Ti diffusion within the Σ5 symmetric tilt grain boundary with (210) boundary plane and [001] tilt axis in fcc Rh
functional: DFT-r2SCAN
remark: this method missed its lab check
Em of the substitutional Ti–Rh vacancy pair along [001]: 1.17 eV
Em of the substitutional Ti–Rh vacancy pair along [1-20]: 1.46 eV
migration activation energy Em of interstitial(cy) Ti parallel to [001]: 0.94 eV
migration activation energy Em of interstitial(cy) Ti parallel to [1-20]: 1.25 eV